DFT results

Crystal	Symmetry	System	Method	Remark	Mean electron mass [electron masses]	experiment
YSc3InN5	#160	-	WC	-	0.36	-
GeBi4Te7	P-3m1	+4.5% shear strain between [11-20] and [1-100]	LDA	doubtful: the gap is so narrow that the bands may be inverted	0.11	GeBi4Te7 (P-3m1): electron mass 0.27 m_e (conductivity mass, strongly degenerate n-type, reflectivity)
YAl3N4	#215	-	PBEsol	-	0.26	-
ordered HfS0.6Se1.4	#156	-	r²SCAN+rVV10	-	0.53	-
ordered Sn0.125Si0.875C	#156	(0001)-plane biaxial strain: -1.2%	r²SCAN+SOC	-	0.39	-
K2S3	Cmc21	-	PBE+D3	-	0.60	-
H2SeO3	#1	pressurized to 6 GPa	rev-vdW-DF2	-	0.90	-
InGa2BN4	#6	-	optB88-vdW	-	0.18	-
HfWO5	#31	pressurized to 16 GPa	r2SCAN	-	0.65	-
4H-carborundum	-	uniaxial [0001] strain of +3%, laterally clamped	PBEsol	-	0.34	unstrained SiC (4H, P63mc): electron mass 0.36 m_e (300 K)
MgZn4O5	R-3m	+3.38% shear strain between [0001] and [11-20]	PBE+D3(BJ)	-	0.21	-
AsSbSeTe2	R3m	-	optB88-vdW	doubtful: the gap is so narrow that the bands may be inverted	0.14	-
layered α-lithium aluminium oxide	-	(0001)-plane biaxial strain: -0.75%	PBE+D4	-	0.52	-
CaMgGe	F-43m	-	LDA	-	0.34	-
BaPbZr2O6	#123	(001)-plane biaxial strain: -0.5%	LAK	-	0.85	-
LaLuO3 (lanthanum lutetium oxide)	#156	-	PBEsol	doubtful	1.16	-
InSbSeTe2	-	sheet	PW91	-	0.30	-
3R-moly disulfide	-	shear strain of +1.5% between the [0001] and [11-20] directions	PBE+D3(BJ)	doubtful: the result may have an error that comes from the set-up or the analysis	0.62	MoS2 (P63/mmc): electron mass 0.85 m_e (approximate, electron-doped surface layer, density of order 1e13 cm-2, ARPES)
InGaO3	#155	-	r2SCAN	-	0.21	-
Sc5InN6	#164	-	r2SCAN	-	0.39	-
hexagonal boron nitride	-	uniaxial strain ε = +1.6% along [11-20]	PBEsol	-	0.52	-
BaSrZr2O6	#123	-	LDA+U	-	0.47	-
LaSc2S4Br	#123	-	PBEsol	-	0.72	-
HfCl4 (hafnium(IV) chloride)	#13	uniaxial strain ε = +0.5% along [001]	PBE+D3(BJ)	-	2.68	-